Calculated properties

crystal; space group; theory; remark; result
Sn2YZn; P4/mmm; hybrid DFT (HSE06); without LO-TO splitting; highest-frequency Γ mode without LO–TO splitting 187 cm^-1
BaPdY3; Pm-3m; DFT (PBEsol); -; bulk modulus 45 GPa